Computed values

SrAl2SiO3N2(001) slab (No. 19) / r²SCAN / ionization potential 4.64 eV
Sr3GeBr2 (Immm) / r²SCAN / atomic volume 34.1 Å3/atom
osarsite (OsAsS) (P21/c) / r²SCAN / formation energy -0.44 eV/atom
luzonite (Cu3AsS4), (102) surface plane / r²SCAN / γ_surf 0.35 J/m^2